First-principles data

The band of the O-H stretch of hydrogen-bonded OH bonded to two Hf (one mode per cell) at the reacting site before the step O-H* + RuCp2 → O-Ru(C5H5)* + CpH on hydroxylated monoclinic HfO2(-111) with terminal and bridging OH densities of 2.3 and 2.3 nm⁻² respectively (1.3 nm² cell) was studied in rev-vdW-DF2, where its mean length of the stretching bonds equals 1.011 Å. The band of the antisymmetric Ru-C stretch of C bonded to O and Ru (mixed with the skeletal bend at C bonded to three C and Ru; one mode per cell) at the reacting site after the step Ru(dmbd)(CO)3 → Ru(dmbd)(CO)2* + CO (dmbd = 2,3-dimethylbutadiene) on (0001)-oriented β-Si3N4 with 6.0 NH2 and 6.0 NH surface species per nm² (1.5 nm² cell) was studied in GGA-PBEsol (remark: the product may have lower forms), where its mean length of the stretching bonds equals 1.862 Å. Within r2SCAN+rVV10, the band of the O-H stretch of weakly hydrogen-bonded OH bonded to Hf and Si (one mode per cell) at the reacting site after the step In-O-H* + HfCl4 → In-O-HfCl3* + HCl (earlier: InMe3 binds at O-H and loses Me as CH4, then H2O replaces the grafted group's Me with OH, releasing CH4 (twice)) on α-cristobalite SiO2(101) slab bearing 4.9 single silanols (≡Si-OH) per square nanometer of surface (1.6 nm² cell) (remark: the product may have lower forms) is found to have a mean length of the stretching bonds of 0.980 Å, a Cartesian force constant between the bond's two atoms (along the bond) of 41.8 eV/Å² and a hydrogen-bond length from H to O of 2.33 Å. The band of the symmetric Rh-Ti stretch of Ti bonded to two Cl and four Rh (mixed with the symmetric Ti-Cl stretch of Cl bonded to Rh and Ti; one mode per cell) at the reacting site after the step TiCl3* → TiCl2* + Cl* (earlier: TiCl4 dissociates at its bond to Cl) on uncovered (111) face of rhodium (1.0 nm² cell) was studied in GGA-PBEsol (remark: the product may have lower forms), where its mean length of the stretching bonds equals 2.334 Å. Within r2SCAN+rVV10, the band of the antisymmetric C-H stretch of CH3 bonded to N (3 modes per cell) at the reacting site after the step SiMe3(NMe2) → SiMe3* + NMe2* on W(110), with half a layer of O in threefold hollows (2×1) (1.1 nm² cell) (remark: the product may have lower forms) is found to have a mean length of the stretching bonds of 1.095 Å and a Cartesian force constant between the bond's two atoms (along the bond) of 29.1 eV/Å². Within GGA-PBEsol, the band of the antisymmetric C-H stretch of CH3 bonded to three Mo (one mode per cell) at the reacting site after the step GaMe3 → GaMe2* + Me* on uncovered (110) face of molybdenum (1.1 nm² cell) (remark: the product may have lower forms) is found to have a mean length of the stretching bonds of 1.135 Å. The band of the antisymmetric Mo-Cl stretch of Cl bonded to Mo and Ru (one mode per cell) at the reacting site after the step MoCl4* → MoCl3* + Cl* (earlier: MoCl5 dissociates at its bond to Cl) on bare Ru(0001) (1.0 nm² cell) was studied in r2SCAN+rVV10 (remark: the product may have lower forms), where its mean length of the stretching bonds equals 2.366 Å, its Cartesian force constant between the bond's two atoms (along the bond) equals 7.4 eV/Å² and its share of the named motion in the band equals 78 %. Within GGA-PBEsol, the band of the antisymmetric Zn-O stretch of O bonded to Al and two Zn (mixed with the skeletal bend at Al bonded to two Cl and two O; one mode per cell) at the reacting site before the step O-H* + O-AlCl2* → (O)2AlCl* + HCl (earlier: AlCl3 monomer binds at O-H and loses Cl as HCl) on amorphous InGaZnO4 with 6.9 OH/nm² (1.2 nm² cell) (remark: one small patch, and a learned potential made the glass; other bonds also changed, which the equation doesn't show) is found to have a mean length of the stretching bonds of 1.938 Å.